With DFT-PBE, we obtain for Ti substituting for Nb in Ba3SrNb2O9 [P-3m1] (1 in 4) (remark: doubtful: the moment doesn't fit the electron count, so bands are partly filled on this k-mesh) a total spin moment per cell of 0.892 μB and a maximum site-projected spin moment of 0.125 μB.
With DFT-PBE, we obtain for a SnSi$_{5}$(11-20) slab [P3m1] (slab thickness 4.0 Å, H-passivated) a valence band maximum below the vacuum level of 5.11 eV.
With DFT-PBEsol, we obtain for a Ti$_{2}$N$_{2}$O(0 1 0) slab [Cmc2$_{1}$] (6.0 Å slab) a mean nearest-neighbour distance of 1.797 Å, a distance between the top and bottom atomic planes of the slab of 5.796 Å and a minimum distance between any two atoms of 1.753 Å.
With DFT-PBE, we obtain for a body-centered cubic Nb(0 0 1) slab (6.6 Å slab) a mean nearest-neighbour distance of 2.775 Å, a distance between the top and bottom atomic planes of the slab of 4.647 Å and a minimum distance between any two atoms of 2.775 Å.